Crystal  Space group  System  Functional  Remark  Result  lab value
Hf3Se4Te2  C2/m  freestanding sheet, 2 monolayers  rVV10  -  cleaving energy 0.4 J m⁻²  -
Cu3Sn  -  (001) film, about 10 Å thick, with In for the outermost Sn  GGA-PBEsol  -  WF 4.4 eV  -
CoTeBr  C2/m  freestanding sheet, 1 layer thick  r2SCAN+rVV10  -  mean NN distance 2.495 Å; vertical height h between the lowest and highest atoms 2.787 Å; lattice parameter a 3.582 Å; lattice parameter b 6.412 Å  -
SnAu9  C2/m  (100) slab, d_slab = 18.6 Å  HSE06  -  electronic density of states near the Fermi level (within about 0.2 eV) 0.244 states/eV per atom  -
PtKO6I  P312  (11-20) slab, d_slab = 10.4 Å  GGA-PBEsol  -  calculated energy band gap 0.9 eV  -
KSmS2  R-3m  -  PBEsol+SOC  -  magnetic moment per atom 1.2 μB/atom  -
Sc2La2Sb2P  I4/mmm  (100) slab, d_slab = 9.6 Å  PET-OMat-S (machine-learned potential)  -  E_surf 0.6 J m⁻²  -
NbZrCAs  P-3m1  neutral arsenic antisite on the carbon site (next to 6 Nb), 32-atom supercell, referenced to the pure elements  MS0  doubtful: it includes the strain energy of another functional's geometry  defect formation energy 1.2 eV  -
AlAuTa  P4/nmm  (001) slab, d_slab = 8.7 Å  HSE12s  -  electronic density of states near the Fermi level (within about 0.2 eV) 0.382 states/eV per atom  -
hexagonal Li3Sb  P63/mmc  Hg substituting for Li (9-fold site), 16.7% Hg  WC  -  calculated largest eigenvalue gap in the neighborhood of the Fermi level 0.475 eV; calculated energy gap between occupied and unoccupied states 0.000 eV  Li3Sb (hexagonal, P63/mmc): band gap 1.0 eV (n-type)
Ga3InAg4La2  P-4m2  tin incorporated on the indium sublattice, substituted fraction x = 1/4  PET-MAD-S 1.6 (machine-learned potential)  -  substitution energy E_sub -0.1 eV  -
MoCs2OBr5  I4mm  (100) slab, d_slab = 7.5 Å  GGA-PBEsol  -  magnetic moment per atom 0.1 μB/atom  -
Y3Mg8Ca  P3m1  neutral carbon at an interstitial site, 36-atom supercell, referenced to the pure elements  r²SCAN  -  defect formation energy 0.5 eV  -
CuPd12Sb3  P4/mmm  neutral palladium monovacancy (site 5 of 5), 32-atom simulation cell  r²SCAN  -  electronic density of states near the Fermi level (within about 0.4 eV) 0.505 states/eV per atom  -
Zr2ScMg  P4mm  (110) slab, d_slab = 6.7 Å  MVS  -  WF 3.5 eV  -
MnSb4Se7  C2/m  neutral antimony monovacancy (6-fold site), 36-atom supercell, referenced to the pure elements  r²SCAN  not the ground state; doubtful  defect formation energy 1.9 eV  -
brookite titanium dioxide  Pbca  (010) slab, d_slab = 4.6 Å  r²SCAN  -  E_vac − E_CBM 4.7 eV  TiO2 (phase not stated): electron affinity 3.9 eV
PtPd2CoSe6  R-3  -  PET-OMat-S (machine-learned potential)  -  volume per atom 20 Å³/atom  -
spinel zinc gallate  -  -  N12  -  calculated largest eigenvalue gap in the neighborhood of the Fermi level 2.955 eV; calculated energy gap between occupied and unoccupied states 2.955 eV  -
GaCu3Mg2  P6_3/mmc  -  optB86b-vdW  doubtful  electronic density of states near the Fermi level (within about 0.4 eV) 0.257 states/eV per atom  -
ZnPd2Pt5  I4/mmm  -  LDA  -  electronic density of states near the Fermi level (within about 0.4 eV) 0.987 states/eV per atom  -
H3CuZnO3Cl  P21/m  -  HSE06  -  calculated largest eigenvalue gap in the neighborhood of the Fermi level 3.827 eV; calculated energy gap between occupied and unoccupied states 3.827 eV; highest spin magnetic moment among all atomic sites 0.765 Bohr magnetons  -
Ta5HfC6  C2/m  neutral carbon monovacancy (site 1 of 2), 36-atom simulation cell  r²SCAN  -  average outward displacement of the defect's nearest neighbors 0.088 Å; maximum displacement of a host atom from its unrelaxed position 0.107 Å  -
Rb2AsOF5  I4mm  -  HSE06  -  single-crystal elastic constant C44 7.75 GPa; Hill-averaged Poisson ratio 0.316; polycrystalline longitudinal elastic wave velocity v_l 2.770 km/s; polycrystalline shear wave velocity 1.436 km/s; θ_D^el 182.1 K  -